Computed values

Within rSCAN, Sb substituting for Se (site 1 of 4) in Cd3Se2Te (space group P3m1) (25% Sb) (remark: doubtful) is found to have a total magnetization of the cell of 0.308 μB and a largest local magnetic moment (spin contribution) of 0.107 μB.

A N atom occupying an O lattice site (5-fold site) in double perovskite Sr₂CuTeO₆ (16.7% N doping) was studied in PBEsol (remark: doubtful: the moment doesn't fit the electron count, so bands are partly filled on this k-mesh), where its total magnetization of the cell equals 1.843 μB and its largest local magnetic moment (spin contribution) equals 0.601 μB.

Neutral Si on the N site in chalcopyrite MgSiN₂ (calculated in a cell of 32 atoms) was studied in r2SCAN, where its total magnetization of the cell equals 1 μB and its largest local magnetic moment (spin contribution) equals 0.242 μB.

Within LDA, a neutral Si vacancy in HfSiO₄ (space group I4₁/amd, #141) (calculated in a cell of 36 atoms) is found to have a total magnetization of the cell of 4 μB and a largest local magnetic moment (spin contribution) of 0.830 μB.

A Ga atom occupying a Si lattice site (site 2 of 2) in LuSi₂NbO₈ (space group I-4m2, #119) (1 of 6 replaced) was studied in PBEsol (remark: doubtful), where its total magnetization of the cell equals 0.326 μB and its largest local magnetic moment (spin contribution) equals 0.024 μB.

Within PBEsol, C substituting for N (site 2 of 8) in SnGe2Si3N8 (space group Pm) (4.17% C) is found to have a total magnetization of the cell of 1 μB and a largest local magnetic moment (spin contribution) of 0.358 μB.

Within PBEsol, a Cr atom occupying a Mn lattice site in rutile-type MnF₂ (1 of 8 replaced) is found to have a total magnetization of the cell of 1 μB and a largest local magnetic moment (spin contribution) of 4.418 μB.

Within PBE, a neutral Ag vacancy in LaAgHf₂O₆ (space group Pmn2₁, #31) (calculated in a cell of 40 atoms) is found to have a total magnetization of the cell of 1 μB and a largest local magnetic moment (spin contribution) of 0.138 μB.

A Cd atom occupying a Ga lattice site in rhombohedral GaF₃ (1 of 8 replaced) was studied in mBJ, where its total magnetization of the cell equals 1 μB and its largest local magnetic moment (spin contribution) equals 0.159 μB.

Within HSE06, a Zr atom occupying an Y lattice site in rock-salt YN (space group Fm-3m, #225) (25% Zr doping) (remark: doubtful) is found to have a total magnetization of the cell of 0.333 μB and a largest local magnetic moment (spin contribution) of 0.080 μB.

Within PBEsol, a N atom occupying an O lattice site (3-fold site) in Cs₂PbO₃ (space group Cmcm, #63) (8.33% N doping) is found to have a total magnetization of the cell of 1 μB.

A neutral O vacancy (site 2 of 8) in ZrTi₃O₈ (space group Cm, #8) (calculated in a cell of 36 atoms) was studied in PBEsol (remark: doubtful), where its total magnetization of the cell equals 0.241 μB and its largest local magnetic moment (spin contribution) equals 0.065 μB.